DFT results

HSE06 gives wurtzite Al0.75Sc0.25N co-doped with Zn (2.08% of cation sites) and Si (2.08% of cation sites) (zero stress, one Al34Sc12SiZnN48 special quasirandom structure (SQS), single-domain) (remark: not checked against measurements) a piezoelectric tensor component e33 of 2.16 C/m2, a piezoelectric tensor component e31 of -0.69 C/m2, a piezoelectric tensor component e15 of -0.28 C/m2 and a piezoelectric stress constant e31,f of a clamped thin film of -1.78 C/m2. PBEsol gives ZrO2 (polar orthorhombic, Pca2_1) co-doped with Gd on 6.25% and Ge on 3.12% of cation sites, with charge-compensating vacancies on 1.56% of the O sublattice (0 GPa, Zr29Gd2GeO63 quasirandom supercell, single configuration, single domain, 1-axis on the long axis, 3-axis on the polarization vector as defined from cubic fluorite) (remark: not checked against measurements; functionals disagree widely) a piezoelectric tensor component e33 of -1.16 C/m2. r²SCAN gives Mg-substituted polar orthorhombic ZrO2 with Mg on 6.25% of cation sites and 3.12% of the O sites vacant to compensate it ((111)-oriented film, ε = 0% (biaxial), one Zr30Mg2O62 special quasirandom structure, monodomain, x1 along the long cell axis, x3 along P referenced to fluorite) (remark: not checked against measurements) a piezoelectric tensor component e33 of -0.53 C/m2, a piezoelectric tensor component e31 of -0.20 C/m2, a piezoelectric tensor component e32 of -1.51 C/m2, a piezoelectric tensor component e15 of 0.01 C/m2 and a piezoelectric tensor component e24 of 0.88 C/m2. r2SCAN+rVV10 gives wurtzite ZnO with Mg on 66.7% of the cation sites ((0001) film at -2% biaxial strain, one quasi-random Mg32Zn16O48 cell, single domain) (remark: not checked against measurements) a piezoelectric tensor component e33 of 1.29 C/m2, a piezoelectric tensor component e31 of -0.72 C/m2, a piezoelectric tensor component e15 of -0.55 C/m2 and a piezoelectric stress constant e31,f of a clamped thin film of -1.35 C/m2. PBEsol predicts that Hf0.5Zr0.5O2 (polar orthorhombic, Pca2_1) co-doped with La on 6.25% and Ga on 6.25% of cation sites, with charge-compensating vacancies on 3.12% of the O sublattice (0 GPa, Hf14Zr14La2Ga2O62 quasirandom supercell, single configuration, single domain, 1-axis on the long axis, 3-axis on the polarization vector as defined from cubic fluorite) (remark: not checked against measurements) has a piezoelectric tensor component e33 of -1.24 C/m2, a piezoelectric tensor component e31 of -1.04 C/m2, a piezoelectric tensor component e32 of -1.34 C/m2, a piezoelectric tensor component e15 of -0.12 C/m2 and a piezoelectric tensor component e24 of 0.48 C/m2. r2SCAN+rVV10 gives polar o-HfO2 co-doped on the cation sublattice with Al (6.25%) and Ta (6.25%) ((001)-oriented film, ε = 0% (biaxial), one Hf28Al2Ta2O64 special quasirandom structure, monodomain, x1 along the long cell axis, x3 along P referenced to fluorite) (remark: not checked against measurements) a piezoelectric tensor component e33 of -1.52 C/m2, a piezoelectric tensor component e31 of -2.33 C/m2, a piezoelectric tensor component e32 of -1.67 C/m2, a piezoelectric tensor component e15 of -0.40 C/m2 and a piezoelectric tensor component e24 of 0.64 C/m2. HSE06 gives wurtzite AlN co-doped with Zn (25% of cation sites) and Zr (25% of cation sites) (zero stress, one Al24Zn12Zr12N48 special quasirandom structure (SQS), single-domain) (remark: not checked against measurements) a piezoelectric tensor component e33 of 2.75 C/m2, a piezoelectric tensor component e31 of -0.54 C/m2, a piezoelectric tensor component e15 of -0.27 C/m2 and a piezoelectric stress constant e31,f of a clamped thin film of -2.25 C/m2. LDA predicts that polar o-HfO2 co-doped on the cation sublattice with Si (3.12%) and Ti (3.12%) (0 GPa, Hf30SiTiO64 quasirandom supercell, single configuration, single domain, 1-axis on the long axis, 3-axis on the polarization vector as defined from cubic fluorite) (remark: not checked against measurements) has a piezoelectric tensor component e33 of -1.64 C/m2, a piezoelectric tensor component e31 of -2.14 C/m2, a piezoelectric tensor component e32 of -1.71 C/m2, a piezoelectric tensor component e15 of -0.45 C/m2 and a piezoelectric tensor component e24 of 1.03 C/m2.